Computed values

amorphous InGaZnO4 of low density (5.24 g/cm³), O atom (bonded to 1 In and 2 Ga at 1.84 to 2.10 Å), defect-free, quenched sample 7 | DFT-r2SCAN (remark: such values missed their lab check; a learned potential made the glass) | ¹⁷O quadrupole coupling constant (C_Q) 4.81 MHz | quadrupolar asymmetry 0.30